Calculated properties

Crystal & Symmetry & measured & Theory & Formation energy [eV/atom] \\
\hline
C12H8Br2O & Ccc2, No. 37 & - & r²SCAN+rVV10 & 0.0 \\
ZnMgBa3 & Cmcm, No. 63 & - & DFT (r2SCAN) & -0.1 \\
AlSc6As2 & P-62m, No. 189 & - & DFT (r2SCAN) & -0.8 \\
AgFrCl2 & Cmcm, No. 63 & - & r²SCAN+rVV10 & -1.5 \\
Al3Ag & R-3m, No. 166 & - & DFT (r2SCAN) & 0.0 \\
Al2PtIrNi2Zr2 & P-4m2, No. 115 & - & DFT (r2SCAN) & -0.8 \\
Cd3(AsO4)2 & P-1 & Cd3(AsO4)2 (phase not stated): formation enthalpy = -1.5421 eV/atom (298.15 K) & DFT (r2SCAN) & -1.4 \\
InNiTm & P-62m, No. 189 & - & DFT (r2SCAN) & -0.6 \\
Cu2Ge2AsP3 & C2, No. 5 & - & DFT (r2SCAN) & -0.1 \\
Sn2Cd2EuSr & P3m1, No. 156 & - & DFT (r2SCAN) & -0.6 \\
AlRhLa & Pbcm, No. 57 & - & DFT (r2SCAN) & -0.8 \\
TmSrLiCl6 & P-31c, No. 163 & - & r²SCAN+rVV10 & -2.6 \\
CaAu2Sn3 & C2/m & - & DFT (r2SCAN) & -0.4 \\
neptunium trisulfide (NpS3) & P2_1/m, No. 11 & - & r²SCAN+rVV10 & -1.4 \\
Na4Bi3InS8 & R-3m & - & DFT (r2SCAN) & -0.9 \\
V5Ge3B & P6_3/mcm, No. 193 & - & DFT (r2SCAN) & -0.5 \\